Computed values

compound & symmetry & functional & result \\
\hline
La$_{15}$InSi$_{24}$O$_{72}$ & P1 & HSE06 & theoretical band gap with SOC 5.86 eV \\
Mg$_{16}$Sn$_{15}$GeP$_{32}$ & I$\bar{4}$ & r²SCANh & theoretical band gap with SOC 2.28 eV; volumetric mass density 3.40 g cm⁻³; formation energy ΔE$_{cp}$ relative to the most competing phases 1 meV/atom \\
Ag7CuAl8O16 & P-6m2 & HSE06 & theoretical band gap with SOC 2.75 eV; volumetric mass density 6.15 g cm⁻³; formation energy ΔE$_{cp}$ relative to the most competing phases 16 meV/atom \\
Be$_{15}$ZnSi$_{16}$As$_{32}$ & I$\bar{4}$ & r²SCANh & theoretical band gap with SOC 1.67 eV; volumetric mass density 4.16 g cm⁻³; formation energy ΔE$_{cp}$ relative to the most competing phases 3 meV/atom \\
Ba$_{15}$SrTe$_8$O$_{40}$ & P1 & r²SCANh & theoretical band gap with SOC 4.29 eV; volumetric mass density 6.29 g cm⁻³; formation energy ΔE$_{cp}$ relative to the most competing phases 48 meV/atom \\
Sr$_8$Ga$_8$O$_{19}$ & Cm & HSE06 & theoretical band gap with SOC 3.22 eV; volumetric mass density 5.45 g cm⁻³; formation energy ΔE$_{cp}$ relative to the most competing phases 72 meV/atom \\
BaMg$_{40}$Zn$_7$N$_{32}$ & Imm2 & r²SCANh & theoretical band gap with SOC 1.58 eV; volumetric mass density 3.37 g cm⁻³; formation energy ΔE$_{cp}$ relative to the most competing phases 156 meV/atom \\
Cu$_9$In$_{11}$Se$_{20}$ & I$\bar{4}$ & HSE06 & theoretical band gap with SOC 0.35 eV \\
TlGa$_{31}$O$_{48}$ & P1 & r²SCANh & theoretical band gap with SOC 3.68 eV; volumetric mass density 6.91 g cm⁻³; formation energy ΔE$_{cp}$ relative to the most competing phases 91 meV/atom \\
Pb8Ti7SnO32 & Fmm2 & HSE06 & theoretical band gap with SOC 2.58 eV; volumetric mass density 7.51 g cm⁻³; formation energy ΔE$_{cp}$ relative to the most competing phases 83 meV/atom \\
GeMo$_7$S$_{16}$ & Cm & HSE06 & theoretical band gap with SOC 0.28 eV \\
Mg$_{15}$HgZn$_8$Se$_{16}$S$_8$ & P1 & r²SCANh & theoretical band gap with SOC 3.25 eV; volumetric mass density 3.77 g cm⁻³; formation energy ΔE$_{cp}$ relative to the most competing phases 33 meV/atom \\
Mg7HgZn8Si16As32 & I-4 & r²SCANh & theoretical band gap with SOC 1.85 eV; volumetric mass density 4.34 g cm⁻³; formation energy ΔE$_{cp}$ relative to the most competing phases 14 meV/atom \\
ScGa$_7$Al$_{24}$N$_{32}$ & Cm & r²SCANh & theoretical band gap with SOC 5.00 eV; volumetric mass density 3.96 g cm⁻³; formation energy ΔE$_{cp}$ relative to the most competing phases 24 meV/atom \\
Cu4Al4(SO4)7(SeO4) & Cm & r²SCANh & theoretical band gap with SOC 3.43 eV; volumetric mass density 3.24 g cm⁻³; formation energy ΔE$_{cp}$ relative to the most competing phases 81 meV/atom \\
K$_{16}$Na$_{16}$SiO$_3$(TeO$_3$)$_{15}$ & P3 & HSE06 & theoretical band gap with SOC 4.70 eV \\
Zr$_8$Mo$_{15}$O$_{60}$(SeO$_4$) & Cm & HSE06 & theoretical band gap with SOC 4.55 eV \\
BaMg$_3$Cd$_{12}$Te$_{16}$ & I$\bar{4}$3m & HSEsol & theoretical band gap with SOC 1.54 eV; volumetric mass density 5.35 g cm⁻³; formation energy ΔE$_{cp}$ relative to the most competing phases 43 meV/atom \\
CaMg15Ge8Si8N32 & P1 & r²SCANh & theoretical band gap with SOC 3.79 eV; volumetric mass density 3.85 g cm⁻³; formation energy ΔE$_{cp}$ relative to the most competing phases 71 meV/atom \\
Sr$_5$SnNb$_{36}$O$_{96}$ & C2 & HSE06 & theoretical band gap with SOC 2.74 eV \\
Sr11CaV24O72 & Pm & HSE06 & theoretical band gap with SOC 4.31 eV \\
Zr$_3$TiGe$_4$O$_{12}$ & Pm & HSE06 & theoretical band gap with SOC 3.74 eV \\
Ga$_{32}$Al$_{15}$AsO$_{72}$ & P3 & HSE06 & theoretical band gap with SOC 3.29 eV \\
PbHf$_{24}$Si$_7$O$_{64}$ & P$\bar{4}$2m & HSE06 & theoretical band gap with SOC 4.81 eV \\